Within r2SCAN+rVV10 with HSE06 band edges, the IrF3(01-12)/SnWO4(010) interface is found to have a barrier height for holes going from IrF3 to SnWO4 of 0.174 eV and a barrier height for electrons going from SnWO4 to IrF3 of 1.63 eV.